{"compound": "Zr silicate Zr-O scission by OH⁻ (Zr(OSiH3)2(OH)-OSiH3 cluster, aqueous phase)", "system": "microsolvated by 3 additional H2O, c(etchant) = 1 mol/L, bond hydrolysis", "method": "ωB97M-V/SMD//B3LYP-D4", "remark": "this method missed its lab check; the vibrations don't confirm a saddle; includes the metal's uptake of water; the metal may hold too few waters; forms with a further bridge, which can be much lower, were left out", "Gibbs free energy of activation for Zr–O bond cleavage at 25 °C relative to the separated reactants [kJ/mol]": -15.1}
{"compound": "aqueous acid attack by H3O⁺ on cluster-modeled In2O3 (InF2(H2O)-OIn(OH)2(H2O)) with hydrolytic In-O bond rupture", "system": "microsolvated by 3 additional H2O, c(etchant) = 1 mol/L, bond hydrolysis", "method": "r²SCAN-D4/SMD//B3LYP-D4", "remark": "this method missed its lab check; includes the metal's uptake of water; the metal may hold too few waters; forms with a further bridge, which can be much lower, were left out", "Gibbs free energy of activation for In–O bond cleavage at 25 °C relative to the separated reactants [kJ/mol]": -65.4, "Gibbs free energy of the product complex relative to the separated reactants at 25 °C [kJ/mol]": -85.7}
{"compound": "H3O⁺-assisted cleavage of the Ge–Si bond by HF in water for the GeH2(OH)-SiH3 cluster model of SiGe", "system": "1 M pre-complexed etchant, +3 explicit H2O, direct reaction, no adduct formed", "method": "PBE0-D3(BJ)/SMD//B3LYP-D4", "remark": "this method missed its lab check", "G(TS) − G(separated reactants) for Ge–F bond making, Ge–Si bond breaking and 3 H transfers at 25 °C [kJ/mol]": 165.8, "Gibbs free energy of the product complex relative to the separated reactants at 25 °C [kJ/mol]": -4.1}